We ran r²SCAN on La13CoPdBi10Te3 [No. 146] and found that its E_f is -1.3 eV/atom.

We ran PBEsol+DMFT at 600 K, paramagnetic on FeO [I-4m2] (double counting: following, bands: pbesol, kelvin: 600) and found that its Eg (DMFT, paramagnetic) is 1.3 eV, its largest dynamically screened local magnetic moment along a single axis in the paramagnetic phase (DMFT) is 3.83 μ_B and its largest DMFT instantaneous on-site magnetic moment (z component) is 3.85 μ_B.

When BiMg2Se3F [No. 13] (no spin) is calculated with r2SCAN+rVV10, the theoretical density is 5.68 g/cm^3 and the E_coh per atom is 3.72 eV/atom.

When GeIr2O6 [P2/c] is calculated with r²SCAN, the E_f is -0.9 eV/atom.